Within HSE06 hybrid DFT, NiS2O6 (R3) is found to have a maximum absolute local magnetic moment on Ni (atomic-sphere integration) of 1.76 μB. Within r2SCAN meta-GGA, MoRu5Ga4 (P4/mmm) is found to have a Ga 4p orbital occupancy per atom of 2.0 and an EF-referenced center of mass of the occupied Ga 4p partial DOS of -4.05 eV. Ce2AmBi3 (P-3m1) was studied in r²SCAN+rVV10, where its abs. cross section per particle volume (small sphere in water, 400–700 nm) equals 13 μm²/μm³ and its abs. cross section per particle volume (small sphere in water, 700–1350 nm) equals 6.2 μm²/μm³. SrPdSn3 (I4mm) was studied in r2SCAN meta-GGA, where its mean ε2 over 800–2500 nm (interband only, no Drude term) equals 30. Within r2SCAN meta-GGA, Rb2SrCd2O4 (C2/m) is found to have a mean Bader basin volume V_Bader of Rb of 27.0 Å^3, a mean Bader basin volume V_Bader of Sr of 17.0 Å^3, a mean Bader basin volume V_Bader of Cd of 20.9 Å^3 and a mean Bader basin volume V_Bader of O of 16.6 Å^3. (O2)Mn2F9 (C2/c) was studied in r²SCAN+U+rVV10, where its Bader partial charge averaged over Mn sites equals 2.27 e, its Bader partial charge averaged over O sites equals 0.32 e and its Bader partial charge averaged over F sites equals -0.58 e. PbTcO4F (C2/m) was studied in r²SCAN+rVV10, where its effective mass of electrons in the layer plane equals 3.4 mₑ, its electron effective mass for density of states calculations equals 2.6 mₑ, its electron effective density of states (Nc) at 300 K equals 1.1e+20 per cm³, its energy difference between the first and second conduction bands equals 0.25 eV, its effective hole mass equals 1.4 mₑ and its in-plane mh* equals 1.3 mₑ. Within r2SCAN meta-GGA, perovskite BaHfS3 is found to have a 11 component of the elastic stiffness tensor in Voigt notation of 124 GPa, a 12 component of the elastic stiffness tensor in Voigt notation of 44.0 GPa, a 13 component of the elastic stiffness tensor in Voigt notation of 63.8 GPa, a 22 component of the elastic stiffness tensor in Voigt notation of 145 GPa, a 23 component of the elastic stiffness tensor in Voigt notation of 58.2 GPa and a 33 component of the elastic stiffness tensor in Voigt notation of 117 GPa. MgHgTe2 (P3m1) was studied in r²SCAN+rVV10, where its in-plane (ab) hole effective mass equals 1.4 mₑ and its m*h,∥c equals 1.1 mₑ. RbPb2P5O15 (Pc) was studied in r2SCAN meta-GGA, where its ΔE(VB1–VB2) equals 0.03 eV. Within r2SCAN meta-GGA, YbNi4Au (F-43m) is found to have an Au 5d orbital occupancy per atom of 9.6 and an EF-referenced center of mass of the occupied Au 5d partial DOS of -4.70 eV. La3RuBi (P63/mmc) was studied in r²SCAN+rVV10, where its Bader partial charge averaged over La sites equals 1.05 e, its Bader partial charge averaged over Ru sites equals -1.47 e and its Bader partial charge averaged over Bi sites equals -1.68 e.